Calculated properties

At the HSE06 level, substitutional Mg on an Ga site near the amorphous Al₂O₃/amorphous InGa₃Zn₂O₈ interface (depth in a-InGa₃Zn₂O₈ = 2.3 Å, relative to interface 1) (remark: one site in one model; the glass itself may hold the carrier; this method missed its lab check) shows an ε(0/-1) − E_VBM, a-InGa₃Zn₂O₈ of 0.96 eV.